Calculated properties

Compound, Symmetry, Functional, Remark, Result
In2GaNSb2, P-4m2, PET-OMat-S (machine-learned potential), -, "C44 27.16 GPa; Voigt-Reuss-Hill Poisson ratio ν_VRH 0.330; Vickers hardness predicted by an empirical model 3.115 GPa; speed of sound (longitudinal, polycrystalline) 3.737 km s⁻¹; shear sound speed (polycrystalline) 1.881 km s⁻¹; θD from elastic constants 210.8 K"
AlLa2, "P4/mmm, No. 123", MACE-MPA-0 (machine-learned potential), -, "C44 32.25 GPa; Voigt-Reuss-Hill Poisson ratio ν_VRH 0.267; speed of sound (longitudinal, polycrystalline) 3.592 km s⁻¹; shear sound speed (polycrystalline) 2.026 km s⁻¹; θD from elastic constants 214.7 K"
Al2GeSe, "I-42d, No. 122", PET-OMAD-S (machine-learned potential), -, "C44 34.66 GPa; Voigt-Reuss-Hill Poisson ratio ν_VRH 0.293; speed of sound (longitudinal, polycrystalline) 5.114 km s⁻¹; shear sound speed (polycrystalline) 2.767 km s⁻¹; θD from elastic constants 320.3 K"
LaMgNi2Ga2, P-3m1, PET-OMat-S (machine-learned potential), -, "C44 36.03 GPa; Voigt-Reuss-Hill Poisson ratio ν_VRH 0.304; speed of sound (longitudinal, polycrystalline) 4.502 km s⁻¹; shear sound speed (polycrystalline) 2.388 km s⁻¹; θD from elastic constants 301.6 K"
SrLa2SnO6, "R-3, No. 148", SevenNet-l3i5 (machine-learned potential), -, "C44 38.99 GPa; Voigt-Reuss-Hill Poisson ratio ν_VRH 0.277; speed of sound (longitudinal, polycrystalline) 5.061 km s⁻¹; shear sound speed (polycrystalline) 2.809 km s⁻¹; θD from elastic constants 367.9 K"
CaAuCuSi2, I-4m2, MACE-MPA-0 (machine-learned potential), -, "C44 46.12 GPa; Voigt-Reuss-Hill Poisson ratio ν_VRH 0.308; speed of sound (longitudinal, polycrystalline) 4.694 km s⁻¹; shear sound speed (polycrystalline) 2.471 km s⁻¹; θD from elastic constants 314.6 K"
Mo2PtNi, I4/mmm, PET-OMat-S (machine-learned potential), -, C44 138.9 GPa; Voigt-Reuss-Hill Poisson ratio ν_VRH 0.319
V2Pt3Ir3, "P-6m2, No. 187", PET-MAD-S 1.6 (machine-learned potential), -, "C44 128.8 GPa; Voigt-Reuss-Hill Poisson ratio ν_VRH 0.268; speed of sound (longitudinal, polycrystalline) 5.132 km s⁻¹; shear sound speed (polycrystalline) 2.889 km s⁻¹; θD from elastic constants 395.4 K"
In2Au3Sb5, "R3m, No. 160", PET-MAD-S 1.6 (machine-learned potential), -, "C44 5.49 GPa; Voigt-Reuss-Hill Poisson ratio ν_VRH 0.443; speed of sound (longitudinal, polycrystalline) 2.900 km s⁻¹; shear sound speed (polycrystalline) 0.931 km s⁻¹; θD from elastic constants 100.3 K"
AgGaO2 (silver gallium oxide), "I-42d, No. 122", PET-OMAD-S (machine-learned potential), doubtful: the cell is unstable against strain in DFT, "C44 15.62 GPa; Voigt-Reuss-Hill Poisson ratio ν_VRH 0.425; speed of sound (longitudinal, polycrystalline) 4.569 km s⁻¹; shear sound speed (polycrystalline) 1.652 km s⁻¹; θD from elastic constants 235.2 K"
Ba2SrSc4O9, "R-3m, No. 166", rigid-ion Morse (force field), -, "C44 47.66 GPa; highest Γ-point phonon frequency of the simulation cell 854.1 1/cm; Voigt-Reuss-Hill Poisson ratio ν_VRH 0.288; speed of sound (longitudinal, polycrystalline) 6.595 km s⁻¹; shear sound speed (polycrystalline) 3.600 km s⁻¹; θD from elastic constants 490.7 K"
ordered In0.2Ga0.8As0.4P0.6, "R3m, No. 160", MACE-MPA-0 (machine-learned potential), -, "C44 32.67 GPa; Voigt-Reuss-Hill Poisson ratio ν_VRH 0.278; Vickers hardness predicted by an empirical model 5.528 GPa; speed of sound (longitudinal, polycrystalline) 5.106 km s⁻¹; shear sound speed (polycrystalline) 2.831 km s⁻¹; θD from elastic constants 329.5 K"
BaCdCu, "P-6m2, No. 187", PET-OMat-S (machine-learned potential), -, "C44 10.80 GPa; Voigt-Reuss-Hill Poisson ratio ν_VRH 0.364; speed of sound (longitudinal, polycrystalline) 2.799 km s⁻¹; shear sound speed (polycrystalline) 1.295 km s⁻¹; θD from elastic constants 139.4 K"
BaY2Se3, "P-3m1, No. 164", MACE-MPA-0 (machine-learned potential), -, "C44 49.08 GPa; Voigt-Reuss-Hill Poisson ratio ν_VRH 0.274; speed of sound (longitudinal, polycrystalline) 4.314 km s⁻¹; shear sound speed (polycrystalline) 2.407 km s⁻¹; θD from elastic constants 263.3 K"
TiNb2MoN4, P3m1, PET-OMat-S (machine-learned potential), -, "C44 202.0 GPa; Voigt-Reuss-Hill Poisson ratio ν_VRH 0.230; speed of sound (longitudinal, polycrystalline) 8.624 km s⁻¹; shear sound speed (polycrystalline) 5.109 km s⁻¹; θD from elastic constants 769.0 K"
In6N5P, "P31m, No. 157", DFT-PBEsol, -, "C44 41.10 GPa; Voigt-Reuss-Hill Poisson ratio ν_VRH 0.323; Vickers hardness predicted by an empirical model 7.171 GPa; speed of sound (longitudinal, polycrystalline) 5.295 km s⁻¹; shear sound speed (polycrystalline) 2.705 km s⁻¹; θD from elastic constants 352.0 K"
zircon-type yttrium phosphate, -, DFT-r2SCAN, -, "C44 78.28 GPa; Voigt-Reuss-Hill Poisson ratio ν_VRH 0.306; speed of sound (longitudinal, polycrystalline) 7.501 km s⁻¹; shear sound speed (polycrystalline) 3.967 km s⁻¹; θD from elastic constants 577.7 K"
Zr5Ni3, "P4/mmm, No. 123", PET-OMat-S (machine-learned potential), -, "C44 36.42 GPa; Voigt-Reuss-Hill Poisson ratio ν_VRH 0.368; speed of sound (longitudinal, polycrystalline) 4.646 km s⁻¹; shear sound speed (polycrystalline) 2.125 km s⁻¹; θD from elastic constants 271.8 K"
TiSi2C3, "P3m1, No. 156", PET-OMAD-S+D3(BJ) (machine-learned potential), -, C44 36.76 GPa; Voigt-Reuss-Hill Poisson ratio ν_VRH 0.318
GaBP2, P-4m2, PET-OMat-S (machine-learned potential), -, "C44 91.39 GPa; Voigt-Reuss-Hill Poisson ratio ν_VRH 0.222; Vickers hardness predicted by an empirical model 11.37 GPa; speed of sound (longitudinal, polycrystalline) 7.527 km s⁻¹; shear sound speed (polycrystalline) 4.502 km s⁻¹; θD from elastic constants 589.6 K"
ordered BeZnSe1.5Te0.5, "R3m, No. 160", PET-OMAD-S (machine-learned potential), -, "C44 28.66 GPa; Voigt-Reuss-Hill Poisson ratio ν_VRH 0.287; speed of sound (longitudinal, polycrystalline) 4.543 km s⁻¹; shear sound speed (polycrystalline) 2.483 km s⁻¹; θD from elastic constants 299.2 K"
ZrSiC2, P63mc, PET-OMat-S (machine-learned potential), -, "C44 25.79 GPa; Voigt-Reuss-Hill Poisson ratio ν_VRH 0.344; speed of sound (longitudinal, polycrystalline) 7.134 km s⁻¹; shear sound speed (polycrystalline) 3.474 km s⁻¹; θD from elastic constants 487.3 K"
AgCuCdSnSe4, "I-4, No. 82", PET-OMat-S (machine-learned potential), -, "C44 22.61 GPa; Voigt-Reuss-Hill Poisson ratio ν_VRH 0.352; speed of sound (longitudinal, polycrystalline) 3.556 km s⁻¹; shear sound speed (polycrystalline) 1.700 km s⁻¹; θD from elastic constants 189.7 K"
Zr2RuZn, "P4/mmm, No. 123", PET-MAD-S 1.6 (machine-learned potential), -, "C44 31.25 GPa; Voigt-Reuss-Hill Poisson ratio ν_VRH 0.382; speed of sound (longitudinal, polycrystalline) 4.419 km s⁻¹; shear sound speed (polycrystalline) 1.934 km s⁻¹; θD from elastic constants 248.5 K"